Simulation summary

Crystal, Space group, Functional, ΔHf [eV atom⁻¹]
SnAs₂Te₄, "R3̄m, No. 166", r2SCAN+rVV10, -0.1